Relaxed structures from a DFT study of As on B's site next to Be on B's site in BAs (F-43m)

They can include metastable forms and reference structures, such as a clean host or a free molecule. Learned potentials proposed many of the starting structures, and made any amorphous part.

A periodic cell (As129B126Be, charge +1), relaxed in HSE06:
256
Lattice="-9.5425 9.5425 9.5425 9.5425 -9.5425 9.5425 9.5425 9.5425 -9.5425" pbc="T T T"
Be 9.581 7.107 -7.107
As 13.116 5.965 -5.965
As 5.962 13.12 -5.964
As 8.302 5.904 -5.905
As 5.932 8.339 -5.931
As 8.35 10.728 -5.946
B 4.768 4.768 -4.768
B 9.53 4.743 -4.744
B 7.136 7.139 -4.744
As 3.577 3.577 -3.577
As 8.351 3.559 -3.56
As 13.111 3.584 -3.585
As 5.947 5.961 -3.559
As 10.732 5.965 -3.581
As 3.569 8.347 -3.569
As 8.35 8.345 -3.577
As 5.964 10.731 -3.575
As 3.584 13.111 -3.585
B 4.775 2.387 -2.388
B 9.539 2.373 -2.374
B 14.299 2.39 -2.39
B 2.388 4.775 -2.388
B 7.156 4.767 -2.382
B 11.922 4.775 -2.386
B 4.761 7.155 -2.375
B 9.543 7.155 -2.384
B 2.381 9.54 -2.382
B 7.16 9.539 -2.385
B 4.774 11.923 -2.384
B 2.392 14.297 -2.392
As 1.353 17.727 -1.343
As 3.596 1.189 -1.19
As 8.351 1.186 -1.186
As 13.108 1.196 -1.197
As 1.192 3.595 -1.192
As 5.968 3.578 -1.189
As 10.731 3.578 -1.193
As 3.574 5.968 -1.186
As 8.35 5.963 -1.193
As 5.964 8.348 -1.192
As 1.19 8.35 -1.19
As 3.58 10.73 -1.193
B 4.783 -0.004 0.004
B 9.541 -0.004 0.004
B 14.296 0.002 -0.003
As 19.063 -0.009 0.009
B 2.425 2.424 -0.012
B 7.16 2.384 0.002
B 11.921 2.388 0
B 16.653 2.43 0.015
B -0.001 4.781 0.001
B 4.785 4.785 -0.003
B 9.541 4.771 -0.001
B 2.383 7.158 0.003
B 7.161 7.158 -0.002
B 0.001 9.542 0.002
B 4.773 9.539 0
B 2.39 11.921 -0.002
B 0.017 14.284 -0.018
As 1.234 15.453 1.15
As 3.595 -1.196 1.196
As 8.351 -1.194 1.194
As 13.112 -1.196 1.195
As 5.973 1.194 1.197
As 10.732 1.19 1.192
As 15.471 1.206 1.195
As -1.194 3.594 1.194
As 3.609 3.607 1.204
As 8.351 3.578 1.192
As 13.108 3.585 1.192
As 1.193 5.97 1.197
As 5.972 5.971 1.193
As 10.733 5.965 1.191
As 8.352 8.348 1.191
As -1.19 8.351 1.194
As 3.578 8.35 1.193
As 1.192 10.734 1.192
As 5.97 10.727 1.191
As -1.192 13.119 1.197
As 3.593 13.101 1.193
As 17.678 -1.341 1.341
As 1.353 1.343 1.357
B 4.778 -2.392 2.392
B 9.543 -2.384 2.383
B 14.3 -2.39 2.39
B 2.454 0.002 2.449
B 7.16 -0.002 2.388
B 11.924 0 2.386
B 16.63 0.032 2.417
B -0.016 2.425 2.43
B 4.794 2.398 2.393
B 9.541 2.381 2.382
B 14.296 2.399 2.388
B -2.391 4.776 2.39
B 2.388 4.781 2.39
B 7.162 4.775 2.384
B 11.921 4.773 2.384
B -0.001 7.159 2.387
B 4.771 7.157 2.383
B 9.541 7.155 2.383
B -2.382 9.544 2.384
B 2.381 9.541 2.381
B 7.159 9.537 2.382
B 0.001 11.926 2.386
B 4.78 11.915 2.381
B 2.407 14.291 2.373
As 8.349 -3.571 3.571
As 13.113 -3.584 3.584
As 1.234 -1.15 3.632
As 5.969 -1.193 3.582
As 10.733 -1.195 3.578
As 3.627 1.216 3.612
As 8.351 1.191 3.579
As 13.114 1.191 3.579
As 1.201 3.607 3.611
As 5.978 3.588 3.583
As 10.734 3.57 3.571
As -1.191 5.968 3.579
As 3.581 5.97 3.582
As 8.352 5.963 3.574
As -3.571 8.349 3.571
As 5.962 8.349 3.574
As 10.735 8.345 3.572
As 1.19 8.351 3.577
As -1.193 10.735 3.579
As 3.57 10.735 3.57
As 8.347 10.735 3.571
As 1.189 13.123 3.577
As 5.96 13.123 3.571
B 4.769 -4.769 4.769
B 9.547 -4.755 4.754
B 2.407 -2.374 4.793
B 7.16 -2.385 4.772
B 11.926 -2.385 4.773
B 0.017 0.017 4.801
B 4.792 -0.004 4.792
B 9.543 -0.005 4.769
B 14.296 0.003 4.787
B -2.388 2.387 4.775
B 2.392 2.391 4.787
B 7.16 2.384 4.773
B 11.925 2.382 4.769
B -4.77 4.77 4.77
B -0.006 4.785 4.787
B 4.773 4.772 4.772
B 9.537 4.755 4.757
B -2.381 7.158 4.767
B 2.378 7.158 4.769
B 7.152 7.152 4.766
B 11.93 7.152 4.761
B -4.758 9.545 4.757
B -0.001 9.542 4.771
B 4.753 9.536 4.754
B 9.541 9.541 4.761
B -2.386 11.924 4.775
B 2.38 11.928 4.767
As 8.341 -5.931 5.93
As 10.744 5.931 5.935
As -5.933 8.338 5.935
As 8.349 8.348 5.948
As 5.931 10.744 5.932
As 5.96 -3.572 5.961
As 10.734 -3.574 5.963
As 3.593 -1.194 5.983
As 8.35 -1.193 5.965
As 1.194 1.208 5.987
As 5.975 1.193 5.975
As 10.734 1.184 5.959
As -1.191 3.578 5.97
As 3.584 3.584 5.974
As 8.351 3.572 5.964
As -3.565 5.959 5.954
As 1.192 5.971 5.972
As 5.962 5.963 5.964
As -1.191 8.35 5.964
As 3.566 8.35 5.957
As -3.574 10.731 5.964
As 1.189 10.735 5.964
B 9.556 -7.11 7.109
B 9.545 2.372 7.147
B -4.749 7.149 7.144
B 9.527 7.112 7.117
B 4.754 7.154 7.143
B 7.11 9.527 7.112
B -7.117 9.554 7.118
B 7.153 -4.76 7.153
B 4.78 -2.382 7.17
B 9.543 -2.384 7.157
B 2.39 0.001 7.164
B 7.163 -0.002 7.164
B 0.003 2.395 7.17
B 4.774 2.384 7.161
B -2.382 4.769 7.158
B 2.382 4.773 7.16
B 7.154 4.767 7.155
B -0.002 7.16 7.161
B -2.383 9.54 7.158
B 2.379 9.542 7.154
As 8.195 -8.188 8.187
As 5.931 -5.932 8.341
As 3.57 -3.57 8.349
As 8.347 -3.572 8.349
As -3.567 3.567 8.349
As 10.736 3.555 8.334
As -5.916 5.93 8.326
As -3.57 8.345 8.348
As 5.929 8.347 8.336
As 1.192 -1.192 8.35
As 5.97 -1.192 8.357
As -1.19 1.19 8.351
As 3.58 1.193 8.355
As 8.353 1.191 8.352
As 1.192 3.583 8.358
As 5.964 3.574 8.354
As 8.35 5.946 8.357
As -1.191 5.963 8.351
As 3.572 5.963 8.35
As 1.19 8.35 8.351
B 4.753 -4.755 9.548
B 2.381 -2.382 9.544
B 7.159 -2.383 9.548
B 0.001 -0.002 9.542
B 4.773 0 9.546
B -2.379 2.378 9.543
B 2.381 2.382 9.544
B 7.16 2.384 9.546
B -4.751 4.75 9.546
B 0 4.773 9.547
B 4.753 4.755 9.539
B -7.088 7.093 9.54
B 7.088 7.125 9.51
B -2.382 7.154 9.544
B 2.381 7.156 9.542
As 5.962 -3.574 10.735
As 3.578 -1.193 10.734
As 1.19 1.189 10.734
As 5.964 1.191 10.737
As -1.192 3.577 10.734
As 3.569 3.568 10.738
As 5.932 5.93 10.746
As -3.574 5.96 10.735
As 1.191 5.964 10.737
B 4.771 -2.384 11.928
B 2.383 -0.004 11.926
B 0 2.385 11.926
B 4.761 2.374 11.93
B 7.136 4.744 11.946
B -2.383 4.77 11.927
B 2.383 4.769 11.927
As 3.581 -3.583 13.115
As 3.574 1.185 13.116
As 1.191 3.578 13.116
As 5.947 3.558 13.124
B -2.389 2.389 14.302
B 2.388 2.387 14.309
As 1.192 1.191 15.49

A periodic cell (As129B126Be, net moment 1 μB), relaxed in HSE06:
256
Lattice="-9.5425 9.5425 9.5425 9.5425 -9.5425 9.5425 9.5425 9.5425 -9.5425" pbc="T T T"
B 9.522 7.161 -7.137
As 8.34 5.966 -5.955
As 5.965 8.35 -5.963
B 4.772 4.775 -4.773
B 9.542 4.775 -4.77
B 7.152 7.159 -4.767
B 4.771 9.54 -4.771
B 7.159 11.919 -4.774
As 8.353 3.585 -3.578
As 13.128 3.586 -3.577
As 5.964 5.966 -3.578
As 10.737 5.967 -3.578
As 3.581 8.348 -3.576
As 8.348 8.35 -3.58
As 5.964 10.73 -3.579
B 4.775 2.394 -2.39
B 9.569 2.414 -2.386
B 14.317 2.389 -2.385
B 2.387 4.774 -2.387
B 7.158 4.775 -2.387
B 11.937 4.782 -2.386
B 4.774 7.157 -2.389
B 9.539 7.159 -2.39
B 7.156 9.54 -2.386
B 4.767 11.915 -2.382
As 3.582 1.201 -1.197
As 8.387 1.249 -1.172
As 13.125 1.195 -1.192
As 5.967 3.585 -1.192
As 10.75 3.595 -1.192
As 3.585 5.966 -1.2
As 8.349 5.967 -1.195
As 1.192 8.347 -1.192
As 5.961 8.348 -1.196
As 10.73 8.35 -1.201
As 3.574 10.726 -1.189
As 8.35 10.731 -1.194
As 5.966 13.091 -1.176
As 3.387 15.307 -1.002
B 4.771 0.043 0.04
B 9.557 0.009 0.007
B 2.386 2.388 -0.001
B 7.165 2.409 0.013
B 11.933 2.391 0
B 16.701 2.376 -0.011
B 0.003 4.771 -0.004
B 4.772 4.774 -0.002
B 9.545 4.777 -0.001
B 2.397 7.154 -0.012
B 7.151 7.157 -0.006
B 11.918 7.161 -0.013
B 4.77 9.537 0.003
B 9.539 9.541 -0.005
B 2.379 11.915 0.006
B 7.157 11.912 0.014
B 2.337 16.702 0.048
B 4.779 14.258 0.052
As 3.581 -1.194 1.198
As 8.386 -1.187 1.226
As 13.128 -1.193 1.198
As 17.889 -1.193 1.193
As 1.195 1.191 1.19
As 5.972 1.226 1.223
As 10.745 1.199 1.199
As 15.508 1.185 1.183
As 3.581 3.582 1.192
As 8.353 3.593 1.202
As 13.124 3.58 1.19
As 1.211 5.967 1.174
As 5.962 5.966 1.193
As 10.734 5.968 1.187
As -1.195 8.347 1.196
As 3.577 8.347 1.193
As 8.338 8.349 1.182
As 1.186 10.726 1.199
As 5.962 10.724 1.202
As 3.573 13.084 1.23
As 1.158 15.501 1.227
B 4.773 -2.387 2.391
B 9.564 -2.388 2.406
B 14.318 -2.384 2.388
B 2.387 0 2.386
B 7.162 0.003 2.395
B 11.932 -0.002 2.389
B 16.699 -0.001 2.384
B 0.003 2.383 2.382
B 4.77 2.403 2.403
B 9.543 2.389 2.388
B 14.312 2.369 2.37
B 2.389 4.771 2.382
B 7.155 4.778 2.39
B 11.926 4.772 2.383
B 0.028 7.145 2.357
B 4.77 7.156 2.386
B 9.521 7.155 2.364
B 2.384 9.537 2.391
B 7.154 9.536 2.388
B -0.004 11.927 2.389
B 4.774 11.905 2.409
B 2.381 14.31 2.397
As 15.512 3.551 3.549
As -1.137 5.924 3.522
As 10.701 8.356 3.542
As 3.578 -3.579 3.583
As 8.35 -3.575 3.583
As 13.122 -3.576 3.578
As 1.192 -1.193 3.581
As 5.967 -1.192 3.582
As 10.746 -1.193 3.589
As -1.189 1.188 3.574
As 3.585 1.19 3.581
As 8.353 1.196 3.585
As 13.121 1.188 3.578
As 1.21 3.564 3.577
As 5.963 3.589 3.588
As 10.735 3.578 3.579
As 3.577 5.965 3.579
As 8.345 5.968 3.577
As 1.189 8.347 3.58
As 5.962 8.347 3.581
As -1.195 10.731 3.58
As 3.578 10.724 3.591
As 8.343 10.739 3.575
As 1.19 13.118 3.586
As 5.963 13.119 3.583
B 14.283 4.705 4.744
B 11.88 7.149 4.718
Be -2.344 7.193 4.729
B 4.776 -4.767 4.774
B 9.537 -4.765 4.773
B 2.386 -2.384 4.772
B 7.157 -2.385 4.773
B 11.934 -2.386 4.777
B 0.002 -0.001 4.771
B 4.774 -0.002 4.772
B 9.54 -0.006 4.773
B 2.396 2.376 4.769
B 7.154 2.387 4.772
B 11.914 2.369 4.771
B 0.023 4.753 4.755
B 4.769 4.778 4.775
B 9.537 4.769 4.768
B 2.385 7.158 4.771
B 7.155 7.157 4.771
B 4.771 9.537 4.778
B 9.533 9.546 4.766
B 0.021 9.564 4.786
B -2.381 11.937 4.767
B 2.398 11.937 4.777
As -3.439 5.754 5.824
As 8.34 -5.953 5.965
As 13.119 -5.957 5.961
As 5.964 -3.574 5.966
As 10.735 -3.576 5.965
As 3.581 -1.194 5.965
As 8.347 -1.195 5.966
As 1.202 1.185 5.962
As 5.963 1.193 5.964
As 10.726 1.181 5.965
As 13.103 3.548 5.962
As -1.164 3.551 5.958
As 3.578 3.58 5.963
As 8.344 3.577 5.964
As 1.19 5.967 5.961
As 5.962 5.969 5.964
As 10.725 5.962 5.961
As 3.578 8.349 5.967
As -1.145 8.395 6.008
As 8.345 8.35 5.961
As -3.574 10.747 5.959
As 5.963 10.735 5.965
As 1.211 10.753 5.964
B 11.875 4.716 7.148
B 9.525 -7.139 7.158
B 7.153 -4.765 7.158
B 4.772 -2.383 7.157
B 9.541 -2.386 7.158
B 2.389 -0.003 7.155
B 7.149 -0.006 7.156
B 11.925 -0.005 7.157
B 0.015 2.369 7.158
B 4.77 2.389 7.154
B 9.518 2.362 7.153
B -2.359 4.705 7.187
B 2.385 4.776 7.153
B 7.154 4.775 7.152
As -4.784 7.153 7.17
B 0.025 7.175 7.175
B 4.771 7.159 7.156
B 9.537 7.156 7.155
B 2.391 9.547 7.159
B 7.156 9.54 7.154
B -2.313 9.621 7.166
As 5.965 -5.962 8.35
As 10.735 -5.961 8.346
As 3.582 -3.573 8.349
As 5.961 -1.194 8.35
As 3.577 1.195 8.345
As 8.336 1.182 8.35
As 1.195 3.58 8.346
As 5.962 3.586 8.342
As -1.182 5.965 8.345
As 3.579 5.97 8.346
As 8.345 5.964 8.349
As 5.963 8.349 8.347
As 10.729 8.348 8.346
As 8.347 10.732 8.343
As 8.349 -3.577 8.351
As 10.697 3.542 8.355
As 1.212 8.352 8.365
As -3.374 8.538 8.526
B 9.541 -9.542 9.541
B 4.775 -4.766 9.543
B 7.156 -2.384 9.542
B 4.768 0.005 9.536
B 9.536 -0.005 9.543
B 2.386 2.391 9.537
B 7.151 2.395 9.53
B 0.002 4.772 9.544
B 4.771 4.782 9.533
B 9.53 4.768 9.546
B 7.155 7.159 9.541
B 4.773 9.539 9.539
B -2.333 7.149 9.59
B 2.398 7.161 9.552
As 8.351 -5.978 10.718
As 5.966 -3.576 10.737
As 3.562 -1.19 10.715
As 1.186 1.199 10.725
As 5.963 1.21 10.717
As -1.194 3.578 10.735
As 3.577 3.595 10.72
As 8.342 3.576 10.737
As -3.576 5.962 10.745
As 1.198 5.968 10.736
As 5.964 5.967 10.734
B 7.173 -4.789 11.905
B 4.752 -2.367 11.903
B 2.378 0.009 11.913
B 7.142 0.022 11.907
B -0.003 2.389 11.927
B 4.771 2.414 11.901
B -2.383 4.769 11.933
B 2.386 4.777 11.925
B 7.155 4.775 11.928
As 3.582 -3.578 13.109
As 5.92 -1.148 13.073
As 3.558 1.249 13.083
As 1.183 3.593 13.117
As 5.963 3.585 13.117
B 4.761 0.078 14.241
B -2.387 2.387 14.316
B 2.372 2.409 14.305
As 3.402 -1.004 15.302
As 1.162 1.226 15.498
B 2.345 0.043 16.699

A periodic cell (As129B126Be, charge -1), relaxed in HSE06:
256
Lattice="-9.5425 9.5425 9.5425 9.5425 -9.5425 9.5425 9.5425 9.5425 -9.5425" pbc="T T T"
Be 9.576 7.126 -7.126
As 8.315 5.915 -5.915
As 5.943 8.348 -5.943
B 4.767 4.767 -4.767
B 7.14 7.142 -4.753
B 9.529 4.746 -4.746
As 3.574 3.573 -3.574
As 8.352 3.561 -3.562
As 13.111 3.585 -3.585
As 5.95 5.964 -3.564
As 10.733 5.967 -3.584
As 3.572 8.349 -3.571
As 8.353 8.348 -3.584
As 5.966 10.732 -3.578
As 3.584 13.111 -3.585
B 4.769 2.381 -2.381
B 9.539 2.375 -2.375
B 14.3 2.393 -2.393
B 2.382 4.767 -2.381
B 7.155 4.767 -2.383
B 11.921 4.779 -2.388
B 4.761 7.154 -2.377
B 9.543 7.158 -2.387
B 2.383 9.54 -2.384
B 7.162 9.539 -2.388
B 4.777 11.922 -2.387
B 2.396 14.3 -2.394
As 17.629 1.429 -1.43
As 1.403 17.654 -1.384
As 3.575 1.187 -1.187
As 8.351 1.187 -1.188
As 13.112 1.198 -1.198
As 1.189 3.571 -1.188
As 5.965 3.578 -1.19
As 10.732 3.58 -1.195
As 3.574 5.965 -1.187
As 8.35 5.965 -1.195
As 1.192 8.35 -1.191
As 5.965 8.348 -1.194
As 3.581 10.731 -1.195
B 4.775 -0.006 0.006
B 9.542 -0.002 0.001
B 14.304 0.006 -0.006
B 2.427 2.424 0.012
B 7.158 2.384 0
B 11.923 2.389 -0.002
B 16.632 2.448 0.004
B -0.003 4.771 0.003
B 4.79 4.79 0.001
B 9.541 4.773 -0.002
B 2.382 7.156 0.002
B 7.164 7.162 -0.002
B 0.002 9.543 -0.001
B 4.774 9.539 -0.002
B 2.39 11.923 -0.004
B 0.019 14.293 -0.02
As 1.241 15.462 1.149
As 3.586 -1.201 1.201
As 8.351 -1.191 1.191
As 13.118 -1.192 1.191
As 5.968 1.193 1.195
As 10.734 1.19 1.189
As 15.48 1.214 1.194
As -1.198 3.581 1.198
As 3.61 3.608 1.201
As 8.351 3.578 1.191
As 13.108 3.59 1.19
As 1.191 5.965 1.195
As 5.975 5.974 1.191
As 10.732 5.968 1.191
As 3.577 8.349 1.19
As -1.188 8.351 1.191
As 8.354 8.351 1.191
As 1.19 10.736 1.187
As 5.972 10.727 1.191
As -1.189 13.126 1.194
As 3.597 13.103 1.19
As 17.701 -1.309 1.309
As 1.404 1.384 1.432
B 4.781 -2.389 2.389
B 9.544 -2.379 2.379
B 14.307 -2.386 2.386
B 7.16 -0.001 2.386
B 11.927 0 2.384
B 16.64 0.03 2.403
B -0.002 2.436 2.443
B 4.795 2.399 2.394
B 9.542 2.378 2.377
B 14.296 2.4 2.383
B -2.387 4.776 2.387
B 2.389 4.781 2.391
B 7.164 4.776 2.383
B 11.921 4.773 2.382
B 0 7.158 2.384
B 4.773 7.158 2.382
B 9.542 7.158 2.384
B -2.379 9.544 2.38
B 2.376 9.543 2.374
B 7.161 9.538 2.383
B 0 11.93 2.384
B 4.779 11.916 2.378
B 2.407 14.293 2.369
B 2.472 0.013 2.467
As 3.575 -3.576 3.575
As 8.352 -3.566 3.566
As 13.118 -3.581 3.581
As 5.971 -1.192 3.583
As 10.736 -1.194 3.576
As 1.241 -1.149 3.623
As -1.192 1.191 3.584
As 3.64 1.21 3.62
As 8.352 1.191 3.578
As 13.117 1.193 3.577
As 1.196 3.614 3.615
As 5.979 3.588 3.582
As 10.734 3.565 3.564
As -1.19 5.968 3.579
As 3.58 5.97 3.581
As 8.353 5.963 3.574
As 10.734 8.348 3.577
As -3.567 8.351 3.568
As 1.189 8.351 3.574
As 5.961 8.35 3.572
As -1.192 10.737 3.577
As 3.562 10.735 3.56
As 1.19 13.126 3.575
B 9.544 -4.747 4.747
B 9.542 4.746 4.745
B 4.739 9.542 4.738
B 4.769 -4.767 4.767
B 2.407 -2.369 4.792
B 7.161 -2.383 4.771
B 11.927 -2.386 4.773
B 0.019 0.02 4.792
B 4.807 0.002 4.804
B 9.544 -0.004 4.768
B 14.299 0.001 4.783
B -2.384 2.386 4.772
B 2.396 2.394 4.785
B 7.164 2.386 4.775
B 11.927 2.381 4.767
B -4.768 4.77 4.768
B 0 4.797 4.796
B 4.774 4.774 4.772
B -2.379 7.159 4.766
B 2.379 7.16 4.769
B 7.155 7.156 4.766
B 11.931 7.152 4.762
B -4.753 9.542 4.752
B -0.001 9.544 4.769
B 9.539 9.54 4.771
B -2.387 11.925 4.775
B 2.378 11.93 4.763
As 8.344 -5.928 5.927
As 10.739 5.927 5.928
As -5.932 8.341 5.935
As 5.921 10.738 5.919
As 5.961 -3.57 5.962
As 10.735 -3.578 5.964
As 3.597 -1.191 5.982
As 8.353 -1.193 5.966
As 1.196 1.209 5.981
As 5.984 1.194 5.982
As 10.735 1.186 5.958
As -1.188 3.58 5.968
As 3.584 3.585 5.973
As 8.354 3.574 5.962
As -3.564 5.96 5.954
As 1.191 5.978 5.977
As 5.964 5.966 5.964
As 8.344 8.344 5.961
As -1.192 8.352 5.964
As 3.566 8.352 5.952
As -3.578 10.733 5.964
As 1.19 10.737 5.962
B 9.532 -7.106 7.106
B 9.547 2.374 7.147
B -4.748 7.148 7.143
B 9.541 7.099 7.106
B 4.754 7.159 7.143
B -7.115 9.53 7.118
B 7.089 9.538 7.094
B 7.151 -4.759 7.152
B 4.779 -2.378 7.169
B 9.544 -2.386 7.158
B 2.39 0.004 7.162
B 7.169 0 7.169
B 0.005 2.395 7.168
B 4.777 2.387 7.163
B -2.379 4.767 7.157
B 2.384 4.776 7.162
B 7.159 4.77 7.156
B 0 7.165 7.164
B -2.385 9.542 7.158
B 2.38 9.544 7.153
As 5.921 -5.919 8.347
As 3.562 -3.56 8.349
As 1.19 -1.188 8.349
As -1.186 1.189 8.349
As -3.558 3.56 8.349
As 10.738 3.561 8.333
As -5.903 5.923 8.332
As 3.574 5.965 8.349
As -3.574 8.347 8.349
As 5.938 8.348 8.328
As 8.349 -3.577 8.35
As 5.972 -1.192 8.358
As 3.581 1.194 8.354
As 8.356 1.193 8.353
As 1.193 3.584 8.356
As 5.966 3.578 8.353
As -1.191 5.965 8.351
As 8.351 5.959 8.351
As 1.191 8.354 8.352
As 9.553 -9.486 9.487
B 4.739 -4.738 9.543
B 2.376 -2.375 9.542
B 7.161 -2.384 9.547
B 0.002 0 9.542
B 4.774 0.002 9.546
B -2.373 2.374 9.542
B 2.383 2.383 9.544
B 7.162 2.388 9.546
B -4.736 4.739 9.54
B 0.002 4.774 9.546
B 4.757 4.759 9.542
B -7.071 7.076 9.529
B 7.098 7.139 9.512
B -2.383 7.156 9.543
B 2.384 7.159 9.542
As 5.961 -3.573 10.734
As 3.577 -1.191 10.735
As 1.192 1.191 10.735
As 5.965 1.194 10.736
As -1.19 3.576 10.735
As 3.572 3.571 10.736
As 5.943 5.943 10.736
As -3.571 5.959 10.734
As 1.193 5.966 10.736
B 4.773 -2.383 11.926
B 2.382 -0.002 11.929
B 0.002 2.384 11.928
B 4.761 2.376 11.931
B -2.382 4.771 11.925
B 2.385 4.769 11.928
B 7.14 4.753 11.943
As 5.964 -5.964 13.118
As 3.58 -3.581 13.114
As -1.194 1.192 13.119
As 3.574 1.187 13.12
As -3.582 3.58 13.112
As 1.192 3.579 13.12
As 5.95 3.564 13.121
B -2.391 2.39 14.301
B 2.382 2.381 14.317
As 1.189 1.188 15.513
